compound	symmetry	system	method	result
TiO2	-	(110) film, about 10 Å thick, with Se for the outermost O	PBE	spin polarization near the Fermi level 31.65 %; largest atomic spin magnetic moment 0.343 μ_B
SrH2	Fm-3m	-	r2SCAN+D4	calculated VBM–CBM gap 1.18 eV
α-SnO	P4/nmm, tetragonal	neutral Sn(i) center, 32-atom cell	PBE+D3(BJ)	electronic density of states near the Fermi level (within about 0.4 eV) 0.163 states/eV per atom
CaCu2O3	Pmmn	Al substituting for Cu, 1 in 8	PBE+D3(BJ)	electronic density of states near the Fermi level (within about 0.4 eV) 0.298 states/eV per atom